First-principles data

crystal  system  functional  on-site force constant of Cd along the softest direction [eV/Å²]  on-site force constant of Cd along the intermediate principal axis [eV/Å²]  maximum principal value of the onsite force-constant tensor Φ_ii of the cadmium atom [eV/Å²]
cubic indium sesquioxide  Cd substituting for In, C2-symmetric In site, charge -1  hybrid DFT (HSE06)  7.1  10.9  13.3